DFT results

hydroxylated α-cristobalite SiO<sub>2</sub>(101) (single silanols, 4.9 OH/nm²), reaction O-Si(NCO)3* + NH3 → O-Si(NCO)2(NH2)* + HNCO (co-reactant's ligand exchange; following O-H* + Si(NCO)4 → O-Si(NCO)3* + HNCO; the grafted Si is bonded to one O of the surface), computational cell spanning 1.63 nm^2; HSE06-D3(BJ)//r²SCAN+rVV10 (remark: r2SCAN+rVV10 missed its lab check on barriers; other bonds change too; the reference surface relaxed to a lower form); activation energy from the adsorbed state: 1.07 eV; TS energy relative to isolated reactants: 0.36 eV; E(TS) − E(adsorbed products): 0.69 eV; overall E<sub>a</sub> (max. rise from any state to a later state, incl. desorption): 1.07 eV